Calculated properties

With GW (G₀W₀@HSE06), we obtain for tetragonal In$_{3}$LiSb$_{2}$Te$_{2}$ [P-4m2] a calculated direct band gap of 1.149 eV.
Calculations on Re2Ag [Fmmm] with r2SCAN meta-GGA yield a formation energy of 0.46 eV/atom.
Calculations on rhombohedral Cl$_{6}$In$_{2}$MnPb [R-3] with HSE06 hybrid DFT yield a calculated band gap E$_{g}$ of 3.42 eV.
Calculations on Cu3AgSn2S4Se2 [P1] with HSE06 hybrid DFT yield a calculated direct band gap of 0.658 eV.
With DFT (PBEsol), we obtain for hexagonal MoP$_{2}$V [P6$_{3}$/mmc] an atomic volume of 13.5 Å³/atom.
With PET-OMat-S (machine-learned potential), we obtain for hexagonal LiO$_{4}$RbW [P6$_{3}$] an atomic volume of 19.5 Å³/atom.
Calculations on tetragonal CdPb$_{3}$SSe$_{3}$ [P4mm] (+1% biaxial strain parallel to (001)) with r2SCAN meta-GGA yield a lattice parameter a of 4.311 Å, a cell length c of 11.98 Å, a volumetric mass density of 7.479 g/cc, a ⟨d$_{NN}$⟩ of 2.882 Å, a shortest Cd nearest-neighbour distance of 2.712 Å and a distance from cadmium to the furthest atom in its first coordination sphere of 3.049 Å.
Calculations on ScBiO4 [Cmmm] (+1% biaxial strain in the (010) plane) with WC yield a calculated direct band gap of 0.194 eV.
With PBEsol+DMFT, we obtain for rhombohedral CGaNb$_{2}$ [R-3m] (same cell size and shape as V$_{2}$GaC) a largest persistent d-electron local moment in the paramagnet of 0.000 μ_B, an instantaneous d-shell moment (maximum over sites) of 1.683 μ_B and a mass enhancement m*/m of 1.066.
With r2SCAN meta-GGA, we obtain for tetragonal Pt$_{2}$TiY [P4/mmm] a B$_{0}$ of 148 GPa.
With HSE06 hybrid DFT, we obtain for orthorhombic Al$_{3}$In$_{3}$PSb$_{5}$ [Pmm2] (remark: doubtful: it includes the strain energy of another functional's geometry) a formation energy of 0.06 eV/atom.
With DFT (PBEsol), we obtain for La4Sc2O [I4/mmm] a lowest Γ-point phonon frequency excluding acoustic modes (imaginary reported as negative) of 56.09 cm⁻¹.